{"compound": "C13H19N3S2", "space_group": "P-1", "method": "r2SCAN+rVV10", "hole mass along an axis tilted 5° from [10−1] [m₀]": 1.4, "hole mass along an axis tilted 14° from [1−10] [m₀]": 8.0, "hole mass along an axis tilted 21° from [110] [m₀]": 22}
{"compound": "BaGa(BO3)F2", "space_group": "P63/m", "method": "r²SCAN", "m_h* (ab plane) [m₀]": 2.6}
{"compound": "trisodium phosphide", "space_group": "P63cm", "method": "r²SCAN", "m_h* (ab plane) [m₀]": 1.6, "m*_h,∥c [m₀]": 5.8}
{"compound": "lanthanum vanadium oxide (LaV3O9)", "space_group": "P21/m", "method": "r²SCAN", "effective mass of holes in the b direction [m₀]": 5.0, "hole effective mass m_h* at 24° from [001] [m₀]": 5.1, "effective hole mass along a direction tilted 24° from the normal to the b–c plane [m₀]": 28}